According to DFT (r2SCAN), Mn_i migration in titanium mononitride (TiN) (#225) has a Bader charge on Mn at the saddle point of 0.36 e, a local magnetic moment on Mn in the transition state of 0.0 Bohr magnetons, a V_rel (saddle point) of 16.6 Å³, a shortest Mn-N interatomic distance at the saddle point of 1.80 Å and a shortest Mn-Ti interatomic distance at the saddle point of 1.83 Å.